{"compound": "La5PSe4(110) surface", "space_group": "I4/mmm", "system": "film thickness 9.0 Å", "method": "r²SCAN", "E_vac − EF [eV]": 2.38}
{"compound": "Rh2PdZn9", "space_group": "P4/mmm", "system": "neutral Zn vacancy (V_{Zn}) (site 4 of 4), periodic cell with 48 atoms", "method": "r²SCAN", "density of states within about 0.4 eV of the Fermi energy [states/eV per atom]": 0.381}
{"compound": "CuIn3(010) surface", "space_group": "P21/m", "system": "film thickness 3.9 Å", "method": "BEEF-vdW", "remark": "doubtful", "density of states within about 0.2 eV of the Fermi energy [states/eV per atom]": 0.898}
{"compound": "ordered Ga0.75Al0.25As", "space_group": "P3m1", "system": "substitutional N impurity at the As site (N_{As}) (site 6 of 8), 1 out of 24", "method": "r²SCAN", "substitution energy E_sub [eV]": 0.88}
{"compound": "LuBiO4(010) surface", "space_group": "C2/c", "system": "film thickness 5.5 Å", "method": "HSEsol+SOC", "theoretical Eg [eV]": 2.75}
{"compound": "Ba2MnO3", "space_group": "C2/c", "system": "Sr substituting for Ba (site 2 of 2), 1 in 8", "method": "HSE06", "remark": "not the ground state", "theoretical largest eigenvalue gap in the neighborhood of the Fermi level [eV]": 2.671, "theoretical energy gap between occupied and unoccupied states [eV]": 2.671, "net spin magnetization integrated over the cell [μ_B]": 20, "highest spin moment of any atom [μ_B]": 4.138}
{"compound": "ordered In0.25Al0.75P0.75As0.25", "space_group": "C2", "system": "neutral antisite P on the As sublattice (P_{As}), 48-atom supercell, elemental reference states", "method": "vdW-DF-cx", "remark": "doubtful: it includes the strain energy of another functional's geometry", "ΔEf [eV]": -0.30}
{"compound": "Zr2V2C3N", "space_group": "C2/m", "method": "HSE06", "theoretical Eg [eV]": 0.00}
{"compound": "Y8AuGe5", "space_group": "I-4", "system": "neutral antisite Au on the Ge sublattice (Au_{Ge}) (site 1 of 2), periodic cell with 28 atoms", "method": "BEEF-vdW", "density of states within about 0.4 eV of the Fermi energy [states/eV per atom]": 0.728}
{"compound": "Y4C5", "space_group": "Pbam", "system": "substitutional P impurity at the C site (P_{C}) (site 1 of 3), 1 out of 20", "method": "r2SCAN+rVV10", "substitution energy E_sub [eV]": -1.85}
{"compound": "Y2CoAl", "space_group": "P4/mmm", "method": "PET-OMat-S (machine-learned potential)", "heat of formation [eV per atom]": -0.29}
{"compound": "Ti2Co3Ge(10-10) surface", "space_group": "P63/mmc", "system": "film thickness 8.3 Å", "method": "LDA", "E_vac − EF [eV]": 4.12}